First-principles data

Ca5B3O9F (Cm) by PBEsol => electron effective mass 0.57 electron masses
monoclinic Ba-Mg compound Ba<sub>5</sub>Mg (C2/m, #12) by r2SCAN => calculated band gap 0.00 eV
monoclinic Ti-Nb-Mo-Fe compound Ti<sub>4</sub>NbMo<sub>3</sub>Fe<sub>4</sub> (P2/m, #10), at 4 GPa by LDA => density of states within about 0.4 eV of the Fermi level 1.097 states/eV per atom
orthorhombic Ca-Fe-Sn compound CaFeSn<sub>2</sub> (Cmcm, #63) by PBEsol+DMFT => largest lasting moment of a d shell in the paramagnet 1.539 μB, largest instantaneous moment of a d shell 2.105 μB, mass enhancement of the quasiparticles 3.133
monoclinic Ta-Nb-Co-Al compound TaNb<sub>2</sub>Co<sub>2</sub>Al<sub>7</sub> (Cm, #8), -0.75% uniaxial deformation along [010] by PBEsol => volume 14.7 Å³ per atom
trigonal Ni<sub>5</sub>Cu<sub>4</sub>In<sub>2</sub>Sb (nickel copper indium antimonide) (P3m1, #156) by LDA => density of states within about 0.4 eV of the Fermi level 0.663 states/eV per atom
AlB2N2Sb (P3m1) by HSE06 => density of states within about 0.2 eV of the Fermi level 0.132 states/eV per atom
orthorhombic V-Pt compound V<sub>2</sub>Pt<sub>3</sub> (Cmcm, #63) by PBEsol => formation energy -0.53 eV per atom
tetragonal V-Mo compound VMo<sub>8</sub> (I4/mmm, #139) by PET-OMat-S (machine-learned potential) => bulk modulus 243 GPa
monoclinic H<sub>4</sub>CoO<sub>2</sub>Br<sub>2</sub> (C2/m, #12) by M08-SO => largest spin moment on one atom 2.705 μB
cubic CaInF<sub>6</sub> (calcium indium fluoride) (Fm-3m, #225), (001)-plane biaxial strain: -3% by MACE-MPA-0 (machine-learned potential) => energy relative to the unstrained cell 7.353 meV/atom, mean in-plane stress, positive in tension -2.114 GPa
orthorhombic PbSiC<sub>2</sub> (Pmm2, #25) by r²SCAN+rVV10 => formation energy 0.87 eV per atom
rhombohedral InAl<sub>4</sub>N<sub>2</sub>P<sub>3</sub> (R3m, #160) by SevenNet-0 (machine-learned potential) => shear modulus (Hill average) 32.60 GPa, Young's modulus (Hill average) 87.91 GPa, elastic constant C11 138.7 GPa, elastic constant C12 74.11 GPa, elastic constant C13 65.65 GPa, elastic constant C33 184.2 GPa
cubic Zr<sub>4</sub>Pd<sub>7</sub>Ge<sub>6</sub> (zirconium palladium germanide) (Im-3m, #229) by MACE-MPA-0 (machine-learned potential) => volume 16.9 Å³ per atom
CdMg5S5Se (P3m1) by r2SCAN => volume 23.6 Å³ per atom
trigonal ordered Ga<sub>0.5</sub>Al<sub>0.5</sub>P<sub>0.5</sub>Sb<sub>0.5</sub> (P3m1, #156), +2.25% shear, axes [0001] and [11-20] by r2SCAN (remark: without LO-TO splitting) => highest zone-center phonon 423 cm⁻¹
TaRh3Co3Al (Amm2), +2.25% shear strain between [001] and [010] by MACE-MPA-0 (machine-learned potential) => energy relative to the unstrained cell 1.704 meV/atom, shear stress 1.808 GPa
Sn2GePb (I-42d) by PBEsol => density of states within about 0.2 eV of the Fermi level 0.118 states/eV per atom
tetragonal Ta-Co-Zn compound TaCo<sub>5</sub>Zn<sub>4</sub> (P4/mmm, #123) by MACE-MPA-0 (machine-learned potential) (remark: doubtful: the cell is unstable against strain in DFT) => elastic constant C44 95.49 GPa, Poisson's ratio (Hill average) 0.338
rhombohedral Na2InBiI6 (No. 146) by B3PW91 => calculated smallest direct gap 2.672 eV
tetragonal Mn-Fe-Pd compound MnFePd<sub>2</sub> (I4/mmm, #139), in the TiFePd<sub>2</sub> lattice by HSE06 => elastic constant C13 117.2 GPa, elastic constant C33 195.7 GPa, elastic constant C44 54.17 GPa, largest spin moment on one atom 4.353 μB, Poisson's ratio (Hill average) 0.350, longitudinal speed of sound in a polycrystal 4.814 km/s
tetragonal Mn-Pt compound MnPt<sub>7</sub> (I4/mmm, #139) by PET-OMat-S (machine-learned potential) => elastic constant C44 79.33 GPa, Poisson's ratio (Hill average) 0.360, longitudinal speed of sound in a polycrystal 3.773 km/s, transverse speed of sound in a polycrystal 1.764 km/s, elastic Debye temperature 237.7 K
tetragonal Mn-Pd-Ni compound Mn<sub>3</sub>PdNi<sub>4</sub> (I4/mmm, #139) by PBEsol => magnetic moment 0.65 μB per atom
In2CN2O2 (P-3m1) by SevenNet-l3i5 (machine-learned potential) => volume 13.0 Å³ per atom
tetragonal KLiSe (potassium lithium selenide) (P4/nmm, #129) by HSE06 (remark: doubtful: it includes the strain energy of another functional's geometry) => formation energy -1.34 eV per atom
trigonal Sc<sub>2</sub>In<sub>3</sub>AlN<sub>6</sub> (scandium indium aluminum nitride) (P3m1, #156), +3.6% (0001) biaxial strain, out-of-plane dimension fixed by PBEsol => calculated smallest direct gap 1.163 eV
C15 TiCr<sub>2</sub>, -1.2% uniaxial deformation along [111] by PET-OMAD-S (machine-learned potential) => energy relative to the unstrained cell 0.946 meV/atom, uniaxial stress, positive in tension -1.882 GPa
tetragonal Mn-Fe-Pt-Ni compound Mn<sub>3</sub>Fe<sub>3</sub>Pt<sub>2</sub>Ni<sub>2</sub> (P4mm, #99), at 3 GPa by HSE06 => calculated band gap 0.00 eV
cubic ordered NiSi<sub>1.5</sub>Ge<sub>0.5</sub> (Pn-3m, #224) by PBEsol => density of states within about 0.4 eV of the Fermi level 0.274 states/eV per atom
tetragonal K<sub>2</sub>GeI<sub>6</sub> (I4/m, #87) by PBEsol (remark: doubtful) => hole mass (harmonic mean over directions) 0.639 m_e
orthorhombic Mn-Co compound Mn<sub>5</sub>Co (Pmmm, #47) by r2SCAN => volume 10.4 Å³ per atom
tetragonal Pd-Ni-Sn compound PdNiSn<sub>2</sub> (P4mm, #99) by PBEsol => density of states within about 0.2 eV of the Fermi level 0.361 states/eV per atom, mean Fermi velocity 6.390 10⁵ m/s